## MoC [P-6m2], In migration by the vacancy mechanism, on C's site, paired with a vacancy of C
RPBE on r2SCAN geometries results
remark: not checked against measurements; an upper bound; activation energies built on it missed their lab check
migration barrier within the (001) plane: 2.41 eV
upper limit on the migration energy for diffusion in all three dimensions: 4.16 eV
energy of the highest solute–vacancy exchange transition state above the lowest-energy solute–vacancy pair: 1.93 eV

## orthorhombic rhodium silicide [Pnma], freestanding (010) thin film (t = 0.93 nm), number of atomic layers N = 6
PBEsol on rescaled r2SCAN geometries results
remark: this method missed its lab check on elements' work functions
work function: 4.85 eV

## amorphous In-Ga oxide (In:Ga = 3:1), O atom (neighbours In at 2.08 Å (which has 4 O), In at 2.09 Å (4 O), In at 2.18 Å (6 O); 2.89 Å from the defect) at an O vacancy with one H 3.4 Å away (charge 0; as H on metal; the missing O was bonded to 2 In and 1 Ga; the metals nearest to the vacant site are In at 2.0 Å, In at 2.1 Å, In at 3.4 Å, In at 3.5 Å and In at 3.7 Å)
DFT-r2SCAN results
remark: a learned potential made the glass; this form is never the stable one in HSE06
s-orbital spin population in the atom's PAW sphere: 0.011 electrons
p spin population ρ_p inside the atom's PAW sphere: 0.130 electrons

## non-crystalline Ga-Zn oxide of metal composition Ga:Zn = 1:5, Zn atom (with a share of the trapped electrons; neighbours O at 1.94 and 2.19 Å; nearest metal Zn at 2.51 Å; 3.98 Å from the defect) at interstitial H (charge -1; as a hydroxyl; nearest metals Zn at 2.3 Å, Zn at 2.5 Å, Zn at 2.8 Å, Zn at 3.0 Å and Zn at 3.4 Å)
LAK on r2SCAN geometries results
remark: such values missed their lab check; a learned potential made the glass; metals trap two of the electrons, and in HSE06 such forms are almost never as stable as charge +1; includes a lasting rearrangement of the glass
C_Q(⁶⁷Zn): 35.8 MHz
EFG asymmetry parameter η: 0.84

## zincblende Si₀.₅Ge₀.₅, Ge vacancy complexed with an O interstitial, an ordered alloy, charge 0, C2v symmetry, atom: the defect's O, with 2 Si as neighbours
DFT-r2SCAN results
Einstein frequency along the stiffest axis (all other atoms fixed): 755 cm^-1
second-highest vibrational wavenumber from the single-atom partial Hessian (all other atoms frozen): 287 cm^-1
Einstein wavenumber along the softest principal axis (all other atoms fixed): 213 cm^-1

## TiSi₂ by thermal atomic layer deposition, Ti(CH₃)Cl₃, SiHCl₃, H₂ (ABC sequence), on Si-terminated C49-TiSi₂(021) (axes a < c < b), doses: 10 Pa for 2 s then 100 Pa for 10 s then 100 Pa for 10 s, with 5 s purges
a mean-field microkinetic model on rev-vdW-DF2 (worse than guessing on published processes) results
remark: this model missed its lab check; the model has no sink for the precursor's carbon, so any that stays limits growth; some by-products' volatility is assumed; saturation is unsure, as dense layers rebuild the surface; no growth of TiSi2, with solid C favoured; that may be false, as this functional puts deposition too far uphill
net number of Si atoms deposited per unit area per cycle at 100 °C: 0.00 atoms/nm²
net number of Ti atoms deposited per unit area per cycle at 100 °C: 0.00 atoms/nm²

## Si(100)-2×1 with the dangling bond of every dimer atom saturated by one F, etch step (*Si)2SnF2 → the surface without it + SnF2(g) (SnF2 leaving; once the site has reacted with 1 F2; Sn in place of the reacting Si atom), simulation cell of 1.18 nm²
HSE06-D3(BJ)//r2SCAN+rVV10 results
remark: its k-points omit Γ, so the gap may be too wide
calculated initial thin-slab band gap including surface states: 1.85 eV
vacuum-aligned HOMO level of the starting slab: -7.28 eV
slab LUMO energy vs. vacuum before the reaction step: -5.43 eV
calculated E_g (thin slab with surface states, after the step, any gaseous product desorbed): 1.33 eV
top of the slab's occupied states relative to vacuum at the end of the step, with any evolved gas removed: -7.04 eV
position of the slab's lowest empty electronic level after the step and loss of any gaseous product (vacuum level set to zero): -5.71 eV

## clean rutile TiO₂(110), ordered monolayer of the sulfonic acid C4H10O3S (R-SO3H → RSO3* + H*, R = butyl, H* on a surface anion)
rev-vdW-DF2 results
remark: this kind of calculation missed its lab check; sensitive to the slab's thickness; at one density or more, not every molecule is bonded to the surface; at one density or more, protons moved, so the layer isn't quite the equation's product
SAM packing density with the lowest energy per adsorbate (2.61 vs 3.49 vs 5.23): 2.61 molecules/nm²

## tetragonal hafnium silicate [I4₁/amd], Sb-for-Hf substitution, μ_tot(q = +1) = 0 μB, μ_tot(q = 0) = 1 μB
DFT-r2SCAN results
remark: one charge is never the lowest (negative U); such values missed their lab check
PL FWHM (0 K, electron capture, initial charge +1): 0.69 eV
emission FWHM at 0 K for hole capture in charge state 0: 0.61 eV

## hydroxylated (1̄11) surface of monoclinic HfO₂ with 2.3 terminal and 2.3 bridging OH groups per nm², Cl atom (bonded to Hf of the surface) of reacted WCl6 (split into Cl5W (on Hf and O) and Cl (on Hf)), adsorbate coverage of 0.76 per nm²
r2SCAN+rVV10 results
remark: other products may be lower
Cl–Hf bond length to the surface: 2.47 Å
vertical distance above the highest heavy atom of the adsorbate-free surface: 0.9 Å

## antipolar orthorhombic (Pbca) Hf0.5Zr0.5O2 with La on 12.5% of the cation sites and compensating vacancies on 3.12% of the O sites, clamped to the polar phase's (111) plane at 0% biaxial strain, in its own lowest orientation, one quasi-random Hf14Zr14La4O62 cell
HSE06 on r2SCAN+rVV10 geometries results
remark: not checked against measurements
highest occupied level relative to that of the polar Pca2_1 film, aligned at the anions: -0.06 eV
lowest unoccupied level relative to that of the polar Pca21 film, aligned at the anions: -0.07 eV

## (101) surface of α-cristobalite SiO₂ with 4.9 Q³ silanols per nm², reaction La-O-H* + SiCl4 → La-O-SiCl3* + HCl (next cycle's ligand exchange; following O-H* + LaCp3 → O-La(C5H5)2* + CpH and then O-La(C5H5)2* + H2O → O-La(C5H5)(OH)* + CpH and then O-La(C5H5)(OH)* + H2O → O-La(OH)2* + CpH; the grafted La is bonded to two O and two OH of the surface), in-plane supercell area of 1.63 nm²
r2SCAN+rVV10 results
remark: the starting surface has a lower form
d_Si–O (newly formed bond, final state): 1.57 Å

## cubic SrTiO₃ (Pm-3m) with Cl at 4.17% of the O positions and a dopant density of 2.1 × 10²¹ /cm³, neutral dopants in a periodic supercell, undoped r2SCAN lattice parameters, without SOC
TASK on r2SCAN geometries results
remark: the same calculation in HSE06 missed its lab check; forms that distort the whole host were lower
calculated energy gap change due to doping, between the band edges of host character: 0.135 eV

## Mo substituting for one N atom 0.8 Å below the N-terminated (101̄1) surface of TaN in the ε phase, off-site relaxation of Mo
RPBE on rescaled rev-vdW-DF2 geometries results
remark: the same calculation in rev-vdW-DF2 missed its lab check on pure metals; reference state: metastable, as a structure with a displaced host atom lies over 1 eV lower
segregation energy E_seg with respect to the same type of site at a depth of 4.8 Å (negative if this site is favoured): -5.86 eV

## amorphous SiO2 on amorphous InGaZnO4, interstitial H (charge +1; 0.6 Å into the amorphous SiO2 from the interface; nearest its centre are H at 0.0 Å, O at 1.0 Å and O at 2.0 Å) in a stack
PBEsol on HSE06 geometries results
remark: atoms' shifts narrowly missed their lab check; one small model of the interface
initial-state O 1s core-level shift (CLS) in binding energy due to the defect for a single atom at 3.5 Å from its centre (higher in value of 2 inequivalent sites there): 0.40 eV
change in initial-state Si 2p binding energy caused by the defect at one atom 3.6 Å from its centre: 0.45 eV
change in initial-state O 1s binding energy caused by the defect at one atom 3.6 Å from its centre: 0.42 eV
change in initial-state O 1s binding energy caused by the defect at one atom 3.7 Å from its centre: 0.50 eV

## reaction of GeH₂(NH₂)₂ with NH₃ to form GeH(NH₂)₃ and H₂ in the gas phase
ωB97X-D3(BJ) results
entropy of reaction at 298 K and 1 bar: -30.2 J/(mol K)
zero-point energy correction to the reaction enthalpy: -15.4 kJ mol⁻¹